Calculated properties

- CoBrCl (space group Pmn21): r²SCAN+U largest atomic moment 2.65 μB, magnetisation 0.00 T, lead of parallel spins over the best other order -30 meV per magnetic atom
- Ti2Al (space group Cmmm): DFT-r2SCAN largest atomic moment 0.74 μB, magnetisation 0.37 T, size of the spin polarisation at Fermi level 19 %, lead of parallel spins over the best other order 10 meV per magnetic atom
- Li2MnCl5 (space group I4/m): r²SCAN+U+rVV10 largest atomic moment 3.90 μB, magnetisation 0.00 T, lead of parallel spins over the best other order -19.4 meV per magnetic atom
- gammas-lithium iron silicate: r²SCAN+U largest atomic moment 3.33 μB, magnetisation 0.00 T, lead of parallel spins over the best other order -5 meV per magnetic atom